Q: What does r2SCAN give for PtAl6Si2 in P-62m, #189?
A: The phonon-limited resistivity at 300 K is 15 μΩ cm.

Task: estimate the r2SCAN result for WPt in P-1, #2.
Answer: phonon-limited resistivity at 300 K 14 μΩ cm

Task: estimate the r2SCAN result for Y2CoSn3 in Cm, #8.
Answer: phonon-limited resistivity at 300 K 79 μΩ cm

Task: estimate the r2SCAN result for LaAl3 in Pmmn, #59.
Answer: phonon-limited resistivity at 300 K 31 μΩ cm

Task: estimate the PBEsol result for Ti4C3N in Pm-3m, #221.
Answer: phonon-limited resistivity at 300 K 15 μΩ cm

Task: estimate the PBEsol result for TiNiIn in P63/mmc.
Answer: phonon-limited resistivity at 300 K 47 μΩ cm

Task: estimate the PBEsol result for CaCu3Si in I4mm, #107 (on the lattice of CaPt3Si).
Answer: phonon-limited resistivity at 300 K 22 μΩ cm

Q: What does PBEsol give for RuRh3Al4 in Pmmm, #47?
A: The phonon-limited resistivity at 300 K is 3 μΩ cm.

Task: estimate the r2SCAN result for Ti2V2C3 in I4/mmm.
Answer: phonon-limited resistivity at 300 K 39 μΩ cm

Task: estimate the PBEsol result for TaVC in P31m, #157.
Answer: phonon-limited resistivity at 300 K 33 μΩ cm

Task: estimate the PBEsol result for WNi3 in P63/mmc, #194 (on the lattice of WIr3).
Answer: phonon-limited resistivity at 300 K 65 μΩ cm

Task: estimate the PBEsol result for SrZnInGe2 in Imm2, #44.
Answer: phonon-limited resistivity at 300 K 21 μΩ cm

Task: estimate the PBEsol result for YVB4 in P6/mmm, #191.
Answer: phonon-limited resistivity at 300 K 10 μΩ cm

Q: What does r2SCAN give for Sc3LiIn3Si2 in P-62m, #189?
A: The phonon-limited resistivity at 300 K is 37 μΩ cm.

Q: What does PBEsol give for TiAlSb in P4/nmm, #129 (on the lattice of TiGaSb)?
A: The phonon-limited resistivity at 300 K is 39 μΩ cm.

Task: estimate the r2SCAN result for Sc2SbTe in R3m, #160.
Answer: phonon-limited resistivity at 300 K 57 μΩ cm